Computed values

## PbCdSe2 (lead cadmium selenide) (space group P4/nmm, No. 129)
PBEsol+SOC results
remark: doubtful: it includes the strain energy of another functional's geometry
ΔHf: -0.45 eV atom⁻¹